Computed values

We ran DFT (LDA) on the (100) surface of PtAu in Cmmm (6.9 Å film) and found that its density of states within about 0.2 eV of the Fermi level is 0.900 states/eV per atom.
When a neutral vacant Pd site (Va(Pd)) in PdAl5 in I4/mcm (simulation box of 48 atoms) is calculated with DFT-r2SCAN, the mean outward shift of the defect site's first shell of neighbours is -0.071 Å and the largest shift of a host atom is 0.105 Å.
We ran r²SCAN+rVV10 on a neutral vacant Se site (Va(Se)) (site 2 of 4) in NbWMo2Se8 in Imm2 (24-atom supercell, elemental reference states) (remark: doubtful: the cell may not be fully relaxed) and found that its defect formation energy is 3.41 eV.
We ran TASK on a neutral vacant Cd site (Va(Cd)) (site 1 of 2) in YCd2BiO6 in R3 (simulation box of 40 atoms) and found that its net spin moment of the cell is 2 μB and its largest spin moment on one atom is 0.209 μB.
When the (110) surface of Nb3Au in P4/mmm (11.9 Å film) is calculated with optB88-vdW, the density of states within about 0.2 eV of the Fermi level is 0.944 states/eV per atom.
When the Cs2MnCl6(110) surface in Fm-3m (film thickness 7.2 Å) is calculated with DFT-r2SCAN, the electron affinity is 5.44 eV.
When the (001) surface of TaPt2 in I4/mmm (4.2 Å film) is calculated with DFT-r2SCAN, the density of states within about 0.2 eV of the Fermi level is 1.104 states/eV per atom.
When a neutral vacant Bi site (Va(Bi)) in Li4SrBi2 in R-3m (simulation box of 49 atoms) is calculated with TM, the computed gap between filled and empty levels is 0.000 eV.